Calculated properties

Q: What does PBEsol give for Cu3InGa2O6 (C2/m)?
A: The average nearest-neighbor distance around Ga (CN = 6) is 2.005 Å and the average nearest-neighbor distance around In (CN = 6) is 2.167 Å.